formula & space group & case & method & surface formation energy [J/m^2] \\
\hline
Mg$_{3}$Zr$_{3}$N & Fd$\bar{3}$m & (211)-oriented surface & r2SCAN+rVV10 & 1.51 \\
Ta$_{4}$V$_{9}$ & R$\bar{3}$m & (0001)-oriented surface & DFT (r2SCAN) & 2.80 \\
Sr$_{2}$(O$_{2}$)F$_{2}$ & C2/m & (10$\bar{1}$)-oriented surface & DFT (r2SCAN) & 0.34 \\
Ag$_{8}$Zn$_{2}$Ga & C2/m & (40$\bar{3}$)-oriented surface & DFT (r2SCAN) & 1.01 \\
RbGd$_{2}$AgS$_{4}$ & Cmcm & (130)-oriented surface & r2SCAN+rVV10 & 0.58 \\
CdZnGe$_{2}$P$_{4}$ & I$\bar{4}$ & (110)-oriented surface & DFT (r2SCAN) & 0.79 \\
CuSn$_{2}$As$_{3}$ & Cc & (100)-oriented surface & DFT (r2SCAN) & 0.65 \\
SrPt3Al2 & P6/mmm & (20-21) surface & DFT (r2SCAN) & 1.37 \\
Zr$_{5}$Sn$_{3}$ & P6$_{3}$/mcm & (11$\bar{2}$2)-oriented surface & DFT (r2SCAN) & 1.58 \\
KBa$_{3}$Ga$_{5}$Se$_{10}$Cl$_{2}$ & P1 & (1$\bar{1}$0)-oriented surface & r2SCAN+rVV10 & 0.49 \\
melilite-type Sr$_{2}$MgGe$_{2}$O$_{7}$ & - & (001)-oriented surface & DFT (r2SCAN) & 1.05 \\
Gd$_{2}$SnO$_{5}$ & Pnma & (210)-oriented surface & DFT (r2SCAN) & 0.89 \\
Ni$_{12}$Pt$_{3}$Al & P4/mmm & (001)-oriented surface & DFT (r2SCAN) & 2.35 \\
Ce2Co12P7 & P-6 & (11-21) surface & DFT (r2SCAN) & 1.83 \\
KBiP2S6 & P21 & (001) surface & r2SCAN+rVV10 & 0.30 \\
AgCuHgSnSe$_{4}$ & I$\bar{4}$ & (001)-oriented surface & r2SCAN+rVV10 & 0.52 \\
Sr$_{2}$PdSn$_{6}$ & Cmce & (111)-oriented surface & DFT (r2SCAN) & 0.69 \\
AgCuCdSnSe$_{4}$ & I$\bar{4}$ & (101)-oriented surface & r2SCAN+rVV10 & 0.46 \\
Rb$_{2}$TiO$_{3}$ & Cmcm & (311)-oriented surface & r2SCAN+rVV10 & 0.58 \\
Pb$_{7}$HfSn$_{8}$Te$_{16}$ & P1 & (101)-oriented surface & DFT (r2SCAN) & 0.21 \\
(101) Cu2MgSiTe4 surface & I-42m, tetragonal & - & r2SCAN+rVV10 & 0.54 \\
Ca4HfTiO8 & Pnnm & (112) surface & DFT (r2SCAN) & 1.00 \\
(130) SrYCuTe3 surface & Cmcm, orthorhombic & - & r2SCAN+rVV10 & 0.52 \\
Ni$_{4}$FeS$_{4}$ & I$\bar{4}$2m & (101)-oriented surface & DFT (r2SCAN) & 0.64 \\